First-principles data

When Pb₅ZnSe₅Te in P3 is calculated with PET-OMat-S (machine-learned potential) (remark: without LO-TO splitting), the highest zone-center phonon is 170 cm⁻¹.
We ran PET-OMAD-S (machine-learned potential) on In5Sb3S in P63/mcm and found that its lowest optical phonon at the zone centre (negative if imaginary) is -41.69 cm⁻¹.